When a two-dimensional crystal of VPBr (-1% biaxial strain in its plane) is calculated with DFT-LDA, the calculated band gap is 0.0 eV. In experiments on unstrained OsSi (P213), the band gap is 0.34 eV (direct). We ran GW (G0W0 from PBE) on FeSi-type OsSi (P213) (+2% biaxial strain in the (111) plane) and found that its calculated band gap is 0.8 eV. When RuCoNi (P3m1) (+2% biaxial strain in the (0001) plane) is calculated with WC, the calculated band gap is 0.0 eV. When sodium germanate (Cmc2_1) is calculated with HSE06@PBE, the calculated band gap is 4.8 eV. We ran HSE06@PBE on CsPbBr2I (Amm2) and found that its calculated band gap is 2.1 eV. When SnReS2Se2 (P3m1) (+1.5% biaxial strain in the (0001) plane) is calculated with DFT-LDA, the calculated band gap is 0.0 eV. We ran PBE0 on CsRbMnCl4 (I4mm) (spins ferromagnetic) and found that its calculated band gap is 5.1 eV. When MnFePtNi (Pmmm) (+2% biaxial strain in the (100) plane) is calculated with GGA-PBEsol (remark: not the ground state), the calculated band gap is 0.0 eV. We ran r²SCAN on Co2Au2In3Al3 (Pm) (-2.4% biaxial strain in the (001) plane) and found that its calculated band gap is 0.0 eV. When Si5P6O25 (R-3) (+3.6% biaxial strain in the (0001) plane) is calculated with GGA-PBE, the calculated band gap is 5.2 eV. When ordered Mg0.75Cd0.25O (Pm-3m) (+2% biaxial strain in the (001) plane, other dimensions held) is calculated with GGA-PBEsol, the calculated band gap is 0.9 eV. When unstrained CdF2 (Fm-3m) is measured, the band gap is 8.0 eV (approximate). When fluorite CdF2 (Fm-3m) (-4.5% uniaxial strain along [110]) is calculated with HSE06@PBE, the calculated band gap is 5.1 eV. When Cd3ZnSeTe3 (R3m) (at 1.5 GPa) is calculated with HSE, the calculated band gap is 1.3 eV. We ran r2SCANh on Sr2ZrTiO6 (I4/m) and found that its calculated band gap is 3.9 eV. We ran rev-vdW-DF2 on In4AlBN6 (P3m1) (remark: doubtful: the gap is so narrow that the bands may be crossed or inverted) and found that its calculated band gap is 0.1 eV. We ran PW91 on WNi2Al (Fm-3m) and found that its calculated band gap is 0.0 eV.